Computed values

crystal, case, method, remark, "Fe 2p3/2 BE (vs. E_vac of the adsorbate-free surface, one-point calibration to experiment) [eV]"
(101)-oriented α-cristobalite SiO2 with a single-silanol surface concentration of 4.9 × 10¹⁴ cm⁻², "Fe atom (in FeHO; bonded to O, and to 2 O of the surface) of the adsorbed product of the step O-Fe(C5H5)* + H2O → O-Fe(OH)* + CpH (earlier: FeCp2 binds at O-H and loses Cp as CpH), coverage 0.61 per nm²", r2SCAN ΔSCF on r2SCAN+rVV10 geometries, "its lab check passed, but had no case like this; its calibration, in a metal, may not carry over; the product may have lower forms; less sure, as electrons probably drifted into a level that the hole pulls down; about the mean of a spin-split line; functionals disagree widely; less sure for a transition metal in a compound", 715.76